{"compound": "gaseous AsHBr", "system": "name: bromohydridoarsenic", "method": "binary-encounter-Bethe (BEB) theory on Hartree-Fock orbitals with an ωB97M-V threshold", "remark": "this method missed its lab check", "peak electron-impact TICS [Å²]": 8.50}
{"compound": "gaseous SiCl2Br", "system": "name: bromodichlorosilyl radical", "method": "binary-encounter-Bethe (BEB) theory on Hartree-Fock orbitals with an ωB97M-V threshold", "remark": "this method missed its lab check", "peak electron-impact TICS [Å²]": 12.6}
{"compound": "gaseous Ru(CO)3(CNMe)", "system": "name: tricarbonyl(methyl isocyanide)ruthenium", "method": "binary-encounter-Bethe (BEB) theory on G0W0 levels//ωB97X-D3(BJ)", "remark": "not checked against measurements", "peak electron-impact TICS [Å²]": 23.0, "electron ionization (EI) cross-section peak energy [eV]": 82}
{"compound": "gaseous SnCl2(C2H4)", "system": "name: dichloro(ethylene)tin", "method": "binary-encounter-Bethe (BEB) theory on G0W0 levels//ωB97X-D3(BJ)", "remark": "this method missed its lab check", "peak electron-impact TICS [Å²]": 17.0}
{"compound": "gaseous WCl5(OH)", "system": "name: pentachloro(hydroxo)tungsten", "method": "binary-encounter-Bethe (BEB) theory on G0W0 levels//ωB97X-D3(BJ)", "remark": "not checked against measurements", "peak electron-impact TICS [Å²]": 23.9, "electron ionization (EI) cross-section peak energy [eV]": 71}
{"compound": "gaseous AlCl(NH3)", "system": "name: amminechloroaluminium", "method": "binary-encounter-Bethe (BEB) theory on Hartree-Fock orbitals with an ωB97M-V threshold", "remark": "this method missed its lab check", "peak electron-impact TICS [Å²]": 10.1}
{"compound": "gaseous SnI3", "system": "name: tin triiodide", "method": "binary-encounter-Bethe (BEB) theory on Hartree-Fock orbitals with an ωB97M-V threshold", "remark": "this method missed its lab check", "peak electron-impact TICS [Å²]": 19.3}
{"compound": "gaseous TaBr5", "system": "name: tantalum pentabromide", "method": "binary-encounter-Bethe (BEB) theory on G0W0 levels//ωB97X-D3(BJ)", "remark": "not checked against measurements", "peak electron-impact TICS [Å²]": 26.0, "electron ionization (EI) cross-section peak energy [eV]": 61}